Q: What does r²SCAN give for MnFeP2 (space group Pmc21)?
A: The D_calc is 6.06 g/cm^3, the energy relative to the most stable decomposition products is 4 meV atom⁻¹, the crystal binding energy relative to isolated atoms is 4.17 eV atom⁻¹ and the density of states at the Fermi energy is 0.32 per eV per atom.

Q: What does HSE give for LiGeTe2 (space group P-1)?
A: The calculated band gap E_g is 0.98 eV.

Task: estimate the HSE result for Mg32Nb15VO72 (space group P3).
Answer: calculated band gap E_g 4.29 eV

Task: estimate the r²SCAN result for the (311) surface of C15 YIr2 (space group Fd-3m).
Answer: E_surf 2.11 J m-2

Q: What does r²SCAN give for a (110) slab of Ta4MoFe (space group Cmmm)?
A: The E_surf is 3.05 J m-2.

Q: What does r²SCAN+rVV10 give for ScAlB4 (space group P6/mmm)?
A: The D_calc is 3.49 g/cm^3, the energy relative to the most stable decomposition products is 54 meV atom⁻¹, the crystal binding energy relative to isolated atoms is 6.02 eV atom⁻¹ and the density of states at the Fermi energy is 0.18 per eV per atom.

Task: estimate the r²SCAN+U result for inverse trirutile Cr2WO6 (space group P42/mnm).
Answer: shear modulus G 115 GPa and Young's modulus E 296 GPa

Q: What does r²SCAN+rVV10 give for YCoZn11 (space group C2/m)?
A: The V/N is 14.6 A^3/atom.

In experiments on CuInS2 (I-42d), the band gap is 1.56 eV.
Task: estimate the r²SCANh result for chalcopyrite CuInS2 (space group I-42d).
Answer: calculated band gap E_g 1.09 eV

Task: estimate the r²SCAN result for Zr3Si (space group P42/n).
Answer: D_calc 6.06 g/cm^3, crystal binding energy relative to isolated atoms 6.03 eV atom⁻¹ and density of states at the Fermi energy 1.02 per eV per atom

Experiment gives Ga2O3 (R-3c) a band gap of 5.1 eV (α, corundum).
Q: What does PBE0 give for α-Ga2O3 (space group R-3c)?
A: The calculated band gap E_g is 5.36 eV.

Task: estimate the r²SCAN result for Ta2Mn3Si (space group P63/mmc).
Answer: energy of the FM state above the lowest magnetic order (collinear or noncollinear) 20 meV per magnetic atom

Task: estimate the RPBE result for a (010) slab of HfMoSb4 (space group Cm).
Answer: H adsorption energy (RPBE) -1.04 eV

Task: estimate the the study of a defect (r²SCAN, against HSE06's band edges) result for interstitial N in BaSn3O4 (space group P-62c).
Answer: E_form (mid-gap Fermi level, growth conditions favoring the defect) 3.26 eV and interstitial formation energy at mid-gap (elemental reference) 2.23 eV

Task: estimate the rev-vdW-DF2 result for InSbSe3 (space group R3m).
Answer: total magnetic moment per atom 0.00 μB per atom

Q: What does r²SCAN give for a (01-15) slab of Nb2Ru3Ge2 (space group R3m) (remark: may be polar)?
A: The E_surf is 2.27 J m-2.

Q: What does r²SCAN give for TbCoSi2 (space group Cmcm) (remark: 4f moments left out)?
A: The total magnetic moment per atom is 0.00 μB per atom.

Q: What does BEEF-vdW give for Tb2MgPd2 (space group P4/mbm) (remark: 4f moments left out)?
A: The total magnetic moment per atom is 0.00 μB per atom.

Task: estimate the r²SCAN result for W3B2 (space group P4/mbm).
Answer: adsorption energy of H2O relative to that of NH3 at the r²SCAN level 0.453 eV

Q: What does the study of doping limits (r²SCAN, against HSE06's band edges) give for Ga4SnSb2Te (space group I-42m)?
A: The CBM energy minus n-type Fermi-level pinning energy is 0.37 eV and the p-type doping limit above the VBM is 0.10 eV.

Task: estimate the r²SCAN+rVV10 result for a (0001) slab of Bi4GeS7 (space group P-3m1).
Answer: electron affinity E_ea calculated with a semilocal XC functional 5.24 eV and semilocal ionization energy 6.07 eV

Task: estimate the RPBE result for a (001) slab of Mo5GeB2 (space group I4/mcm).
Answer: O adsorption energy (RPBE) -1.478 eV

Task: estimate the r²SCAN result for AgScSe2 (space group R3m).
Answer: total magnetic moment per atom 0.00 μB per atom

Q: What does the study of a defect in HSE06 (with r²SCAN+rVV10's lattice and size correction) give for an indium dopant on a tin site in SrSn2O3 (space group Pcca)?
A: The HSE06 donor charge transition level below the conduction band minimum is 2.42 eV, the HSE06 defect acceptor level above the VBM is 1.39 eV and the HSE06 ionization energy of the deepest defect level, measured from the nearer band edge is 1.38 eV.